H-terminated Si(111) (one H per surface Si atom), etch step (*Si)3Si• + SF4(g) → (*Si)3SiF + SF3(g) (the dangling bond taking F from SF4), 1.15 nm² surface cell
functional: HSE06-D3(BJ)//r2SCAN+rVV10
remark: not checked against measurements
adsorption energy before reaction (negative if bound): -0.42 eV

α-cristobalite SiO2(101) terminated by 4.9 non-geminal single silanol groups per nm², reaction O-Si(SiCl3)Cl2* + H → O-Si(SiCl3)Cl* + HCl (ligand's removal by a hydrogen atom; following O-H* + Si2Cl6 → O-Si(SiCl3)Cl2* + HCl; the grafted Si is bonded to one O of the surface; SiCl3 = trichlorosilyl), 1.63 nm² surface cell
functional: r2SCAN+rVV10
remark: not checked against measurements
adsorption energy before reaction (negative if bound): -0.04 eV
reaction energy (from the separated reactants to the separated products): 0.23 eV
reaction energy (from the separated reactants to the adsorbed products, before desorption): -0.13 eV
desorption energy of the gaseous product: 0.36 eV